Computed values

Crystal	Symmetry	Method	Density of states within about 0.4 eV of the Fermi level [states/eV per atom]	Largest spin moment on one atom [μB]
Cu3FeSe4	P-43m	r2SCAN meta-GGA	0.446	3.147